orthorhombic SiH$_{3}$Br (monobromosilane) (Cmc2$_{1}$), at 1 GPa by DFT (LDA) => V/N 13.7 A^3/atom
rhombohedral AgGeP (R3m) by DFT-PBEsol => lowest zone-center optical phonon frequency (negative if imaginary) 65.67 1/cm
orthorhombic B$_{3}$AlP$_{3}$As (Amm2), at 1.5 GPa by DFT-HSE06 => calculated band gap E$_{g}$ 0.45 eV
monoclinic Ta$_{2}$Se$_{3}$ (P2$_{1}$/m), -1.2% biaxial strain in the (100) plane by DFT-r2SCAN => electronic density of states near the Fermi level (within about 0.2 eV) 0.371 states/eV per atom, strain energy E$_{s}$ 2.989 meV atom⁻¹, average in-plane stress (σ$_{xx}$ + σ$_{yy}$)/2 (tensile > 0) -2.133 GPa
inverse Heusler CoFe$_{2}$Si, +1.5% biaxial strain in the (001) plane, other dimensions held by DFT-r2SCAN (remark: without LO-TO splitting) => ω$_{max}$(Γ) 327 1/cm
MnAgGa (P63/mmc) by PBEsol+DMFT => calculated band gap E$_{g}$ 0.00 eV
LT-PtTiGe, -0.8% biaxial strain in the (001) plane by PET-OMat-S (machine-learned potential) (remark: without LO-TO splitting) => ω$_{max}$(Γ) 238 1/cm
cubic V$_{4}$NbHf (F$\bar{4}$3m) by PET-OMat-S (machine-learned potential) => lowest zone-center optical phonon frequency (negative if imaginary) 150.4 1/cm
rhombohedral BaBiO3 (R-3), +0.75% biaxial strain in the (11-20) plane by DFT-PBEsol => average in-plane stress (σ$_{xx}$ + σ$_{yy}$)/2 (tensile > 0) 0.544 GPa
rhombohedral NaS (disodium disulfide) (R3m) by evGW0@r²SCAN => calculated minimum direct energy gap 3.600 eV
rhombohedral AgInSe$_{2}$ (AISe) (R$\bar{3}$m), -1.5% biaxial strain in the (11-20) plane by DFT-HSE06 => strain energy E$_{s}$ 3.376 meV atom⁻¹, average in-plane stress (σ$_{xx}$ + σ$_{yy}$)/2 (tensile > 0) -1.606 GPa
orthorhombic Hg$_{2}$CdS$_{3}$ (Imm2) by DFT-r2SCAN => formation energy per atom -0.42 eV per atom
tetragonal ordered Ga$_{0.5}$Al$_{0.5}$N (P4/nmm), +4.5% shear strain between [110] and [001] by DFT-PBEsol => lowest zone-center optical phonon frequency (negative if imaginary) 155.3 1/cm, mean κ$_{lat}$ (T = 300 K) 16.42 W/m-K, κ$_{L}$ perpendicular to c at 300 K 18.69 W/m-K, lattice thermal conductivity parallel to c (300 K) 11.88 W/m-K, direction-averaged lattice contribution to the thermal conductivity at 300 K with every element isotopically pure 16.49 W/m-K
tetragonal Cs$_{2}$PdCl$_{4}$ (caesium tetrachloropalladate(II)) (P4/mmm) by DFT-PBEsol => lowest zone-center optical phonon frequency (negative if imaginary) 55.43 1/cm, lattice thermal conductivity parallel to c (300 K) 0.623 W/m-K
trigonal Pb$_{2}$SrTe$_{3}$ (P$\bar{3}$m1) by DFT-PBEsol (remark: without LO-TO splitting) => ω$_{max}$(Γ) 136 1/cm
Mg2Al3InO8 (Cm) by DFT-HSE06 => calculated band gap E$_{g}$ 5.20 eV